First-principles data

O-modified Cl:Si0.5Ge0.5(100)-(2×1) (13.1 O adsorbed per nm², initially one Cl per dimer atom), 1.23 nm² slab cell
functional: r²SCAN+rVV10
remark: a rebuilt layer, which a real surface needn't reach; from a provisional projection; one random arrangement of the alloy
pre-modification mean ICOHP of intact back-bonds to Ge and Si at surface Si sites that receive 2 added O: -5.45 eV
average ICOHP per intact back bond to Ge or Si on the modified surface, for surface Si coordinated by 2 added O: -5.46 eV